DFT results

1. AgCuO<sub>4</sub>Sb<sub>2</sub> (#31): PBEsol (remark: doubtful: the gap is so narrow that the bands may be inverted) hole effective mass (harmonic mean over directions) 3.092 m_0